Computed values

We ran r²SCAN+rVV10 on a surface Ga atom (bonded to 5 O; 1.7 Å below the adsorbate-free surface's top heavy atom) beside the adsorbed product of the step Hf(NMe2)4 → Hf(NMe2)3* + NMe2* on bare (010) β-Ga2O3 (coverage 0.73 per nm²) (remark: the surface is metastable, as it has a lower form; the product may have lower forms) and found that its shortest bond length Ga-O is 1.88 Å and its longest bond length Ga-O is 1.99 Å.